Simulation summary

[HSE06] m-hafnium(IV) oxide, (N_O–N_O) defect complex, on the O site with 3 Hf neighbours at a mean 2.08 Å and the O site with 3 Hf neighbours at a mean 2.08 Å, net spin 1 μB at charge +3 and 2 μB at charge +2, in a metastable form at charge +3 (remark: it has rearranged away from the named sites; the spin is unsure; the host also self-traps holes; such barriers missed their lab check, and real ones can be far lower): height of the crossing point above the initial-state minimum in the configuration coordinate diagram, hole capture at q = +2 = 0.08 eV, activation barrier for capture of a hole at charge +2, Marcus model = 0.06 eV
[DD-r2SCAN] bixbyite diindium trioxide, Te_O center, net spin 0 μB at charge +6 and 1 μB at charge +5, in a metastable form at charge +6 (remark: it has rearranged away from the named sites; a lower state was found; one charge is never the lowest (negative U); an unsure charge correction; one vibration describes it poorly; the host also self-traps holes; such barriers missed their lab check, and real ones can be far lower): height of the crossing point above the initial-state minimum in the configuration coordinate diagram, hole capture at q = +5 = 0.00 eV
[HISS] hexagonal lanthanum sesquioxide, C_O center, net spin 1 μB at charge +5 and 0 μB at charge +4, in a metastable form at charge +5 (remark: it has rearranged away from the named sites; one charge is never the lowest (negative U); an unsure charge correction; from an extrapolated curve; such barriers missed their lab check, and real ones can be far lower): classical barrier for electron capture at charge state +5 (configuration-coordinate diagram) = 1.31 eV
[DD-r2SCAN] aluminium nitride (AlN), Re_Al center, net spin 0 μB at charge 0 and 1 μB at charge -1, in a metastable form at charge -1 (remark: such barriers missed their lab check, and real ones can be far lower): classical barrier for electron capture at charge state 0 (configuration-coordinate diagram) = 0.27 eV, Marcus-theory energy barrier to electron capture, initial charge 0 = 0.19 eV
[HSE06] 4H-carborundum, (As_Si–Sc_Si) defect complex, on the hexagonal site of Si and the quasi-cubic site of Si, net spin 1 μB at charge +1 and 0 μB at charge 0 (remark: such barriers missed their lab check, and real ones can be far lower): height of the crossing point above the initial-state minimum in the configuration coordinate diagram, hole capture at q = 0 = 0.02 eV, activation barrier for capture of a hole at charge 0, Marcus model = 0.02 eV
[HISS] zinc monoxide (ZnO), (Vac_O–Vac_Zn) defect complex, net spin 1 μB at charge +1 and 0 μB at charge 0 (remark: such barriers missed their lab check, and real ones can be far lower): classical barrier for electron capture at charge state +1 (configuration-coordinate diagram) = 0.40 eV, Marcus-theory energy barrier to electron capture, initial charge +1 = 0.55 eV, height of the crossing point above the initial-state minimum in the configuration coordinate diagram, hole capture at q = 0 = 0.00 eV, activation barrier for capture of a hole at charge 0, Marcus model = 0.00 eV
[HSE06] ordered Hf0.5Zr0.5O2 (space group Pc), (Y_Zr–H_i) defect complex, net spin 1 μB at charge +1 and 0 μB at charge 0, in a metastable form at charge 0 (remark: the same atoms are lower as another defect; such barriers missed their lab check, and real ones can be far lower): classical barrier for electron capture at charge state +1 (configuration-coordinate diagram) = 1.89 eV
[HISS] low quartz (silicon(IV) oxide), (Ge_Si–Vac_O) defect complex, net spin 1 μB at charge +1 and 0 μB at charge 0, in a metastable form at charge +1 (remark: one charge is never the lowest (negative U); such barriers missed their lab check, and real ones can be far lower): height of the crossing point above the initial-state minimum in the configuration coordinate diagram, hole capture at q = 0 = 0.00 eV, activation barrier for capture of a hole at charge 0, Marcus model = 0.03 eV
[DD-r2SCAN] elemental silicon (Si), (C_Si–C_Si) defect complex, net spin 1 μB at charge -1 and 0 μB at charge -2 (remark: the pair isn't bound at some charges; such barriers missed their lab check, and real ones can be far lower): classical barrier for electron capture at charge state -1 (configuration-coordinate diagram) = 0.01 eV, Marcus-theory energy barrier to electron capture, initial charge -1 = 0.01 eV, activation barrier for capture of a hole at charge -2, Marcus model = 1.52 eV
[HISS] rutile titanium(IV) oxide (space group P4_2/mnm), Hg_Ti center, net spin 1 μB at charge -1 and 0 μB at charge -2 (remark: one charge is never the lowest (negative U); depends on the cell's size; the host also self-traps holes; from an extrapolated curve; such barriers missed their lab check, and real ones can be far lower): height of the crossing point above the initial-state minimum in the configuration coordinate diagram, hole capture at q = -2 = 0.01 eV
[HSE06] beta-Si3N4 (space group P63/m), C on Si's site next to C on Si's site, net spin 0 μB at charge 0 and 1 μB at charge -1, in a metastable form at charge 0 (remark: one charge is never the lowest (negative U); the pair isn't bound at some charges; such barriers missed their lab check, and real ones can be far lower): classical barrier for electron capture at charge state 0 (configuration-coordinate diagram) = 1.79 eV, Marcus-theory energy barrier to electron capture, initial charge 0 = 1.06 eV, height of the crossing point above the initial-state minimum in the configuration coordinate diagram, hole capture at q = -1 = 1.22 eV, activation barrier for capture of a hole at charge -1, Marcus model = 1.21 eV
[HSE06] alpha-aluminum(III) oxide, Cu_i center, net spin 1 μB at charge +2 and 0 μB at charge +1 (remark: from an extrapolated curve; such barriers missed their lab check, and real ones can be far lower): height of the crossing point above the initial-state minimum in the configuration coordinate diagram, hole capture at q = +1 = 0.37 eV